tetragonal Ag8 Al7 Cd16 S32 Sb1 (I-42m) was studied in HSEsol, where its magnetization M equals 0.00 μ_B/atom. hexagonal Tc3 Th5 (P6_3/mcm) was studied in PBEsol, where its magnetization M equals 0.00 μ_B/atom. orthorhombic Ge2 Se1 Te2 (Fdd2) was studied in r2SCAN+rVV10, where its magnetization M equals 0.00 μ_B/atom. orthorhombic Gd2 O6 Te1 (P2_12_12_1) was studied in r2SCAN (remark: the magnetic order is undecided), where its magnetization M equals 0.00 μ_B/atom. Within r2SCAN, Y3ZrRh4 (P4/mmm) is found to have a magnetization M of 0.00 μ_B/atom. Within r2SCAN+U, Cu2Ge3O8 (C2/m) is found to have a magnetization M of 0.00 μ_B/atom. Within r2SCAN, rhombohedral Au2 Sr3 (R-3) is found to have a magnetization M of 0.00 μ_B/atom. Within r2SCAN, cubic Mn1 Sb3 (Im-3) is found to have a magnetization M of 0.00 μ_B/atom. RbUO3Br (P21/m) was studied in r2SCAN+rVV10, where its magnetization M equals 0.00 μ_B/atom. tetragonal Ag4 O4 Si1 (P4_2/n) was studied in HSE06, where its magnetization M equals 0.00 μ_B/atom. Within r2SCAN, tetragonal B8 Rh18 Si1 Zn10 (P4/mbm) is found to have a magnetization M of 0.00 μ_B/atom. Cu2ZnGeTe2S2 (Pmn21) was studied in r2SCAN, where its magnetization M equals 0.00 μ_B/atom. Within r2SCAN, rhombohedral Co1 Fe4 Ga2 (R-3m) is found to have a magnetization M of 1.63 μ_B/atom. Within r2SCAN+rVV10, tetragonal Er1 Hg2 Sn1 (P4/mmm) (remark: 4f moments left out) is found to have a magnetization M of 0.00 μ_B/atom. Ag8Hg16In7NbSe32 (P1) was studied in r2SCAN+rVV10 (remark: the magnetic order is undecided), where its magnetization M equals 0.03 μ_B/atom. orthorhombic O7 Si2 Ta2 (Cmc2_1) was studied in HSE06, where its magnetization M equals 0.00 μ_B/atom.